Computed values

- Ga5N3Sb2 (R3m, rhombohedral): PET-OMat-S (machine-learned potential) lowest zone-center optical phonon frequency (negative if imaginary) -27.73 cm^-1
- Ti2AuC (R3m): DFT-PBEsol lowest zone-center optical phonon frequency (negative if imaginary) 68.94 cm^-1, phonon contribution to the basal-plane electrical resistivity at 300 K 65.02 μΩ cm, phonon-limited electrical resistivity ρc at 300 K 134.8 μΩ cm, electron-phonon mass enhancement parameter λ 0.837, electron mean free path at 300 K 1.903 nm